Simulation summary

amorphous Ga-Zn oxide (Ga:Zn = 5:1), Ga atom (neighbours O at 1.82, 1.82, 1.88 and 1.88 Å; nearest metal Ga at 3.03 Å; 3.62 Å from the defect) at an O vacancy holding two H (charge +1; as two H on metals; the missing O was bonded to 2 Ga and 1 Zn; nearest metals Ga at 1.8 Å, Ga at 2.2 Å, Zn at 2.3 Å, Ga at 2.9 Å and Ga at 3.2 Å) by LAK on r2SCAN geometries (remark: a learned potential made the glass; the structure isn't a minimum in HSE06; the isotropic part lacks core polarization; this form is never the stable one in HSE06) => ⁶⁹Ga Fermi-contact hyperfine constant -11.0 MHz, principal hyperfine parameter Aii(⁶⁹Ga), smallest by absolute value -10.1 MHz, gallium-69 principal hyperfine parameter A of intermediate magnitude -11.1 MHz, gallium-69 principal hyperfine parameter A of largest magnitude -11.8 MHz
amorphous oxide of In and Ga in the atomic ratio 1:2, Ga atom (neighbours O at 1.85, 1.91, 1.99 and 2.07 Å; nearest metal Ga at 2.63 Å; 1.87 Å from the defect) with the most spin in its sphere at an O vacancy holding one H (charge 0; as H on metal; the missing O was bonded to 3 Ga; nearest metals Ga at 1.6 Å, Ga at 1.9 Å, Ga at 2.3 Å, In at 3.3 Å and In at 3.7 Å) by r²SCAN (remark: not checked against measurements; a learned potential made the glass; it may ionize in a larger cell; this method's Ga and In couplings were 30 to 70% too small in two measured radicals; the isotropic part lacks core polarization; this form is never the stable one in HSE06) => ⁶⁹Ga Fermi-contact hyperfine constant 1811 MHz, principal hyperfine parameter Aii(⁶⁹Ga), smallest by absolute value 1757 MHz, gallium-69 principal hyperfine parameter A of intermediate magnitude 1759 MHz, gallium-69 principal hyperfine parameter A of largest magnitude 1917 MHz
amorphous Ga-Zn oxide (Ga:Zn = 2:1), Ga atom (neighbours O at 1.81, 1.83, 1.84 and 1.89 Å; nearest metal Ga at 3.01 Å; 4.98 Å from the defect) at an O vacancy holding one H (charge 0; as H on metal; the missing O was bonded to 2 Ga and 1 Zn; nearest metals Ga at 1.7 Å, Ga at 1.9 Å, Zn at 2.0 Å, Zn at 3.1 Å and Ga at 3.3 Å) by LAK on r2SCAN geometries (remark: not checked against measurements; a learned potential made the glass; it may ionize in a larger cell; the isotropic part lacks core polarization; this form is never the stable one in HSE06) => ⁶⁹Ga Fermi-contact hyperfine constant 164 MHz, principal hyperfine parameter Aii(⁶⁹Ga), smallest by absolute value 160 MHz, gallium-69 principal hyperfine parameter A of intermediate magnitude 160 MHz, gallium-69 principal hyperfine parameter A of largest magnitude 173 MHz
amorphous 1:3:2 indium-gallium-zinc oxide, Ga atom (neighbours O at 1.83, 1.84, 1.88 and 1.89 Å; nearest metal Zn at 2.89 Å; 4.05 Å from the defect) at an O vacancy holding one H (charge 0; as H on metal; the missing O was bonded to 1 In and 2 Ga; nearest metals Ga at 1.7 Å, In at 2.2 Å, Ga at 2.8 Å, Ga at 2.8 Å and Ga at 3.3 Å) by r²SCAN (remark: not checked against measurements; a learned potential made the glass; this method's Ga and In couplings were 30 to 70% too small in two measured radicals; the isotropic part lacks core polarization; this form is never the stable one in HSE06) => ⁶⁹Ga Fermi-contact hyperfine constant 73.8 MHz, principal hyperfine parameter Aii(⁶⁹Ga), smallest by absolute value 70.2 MHz, gallium-69 principal hyperfine parameter A of intermediate magnitude 70.6 MHz, gallium-69 principal hyperfine parameter A of largest magnitude 80.6 MHz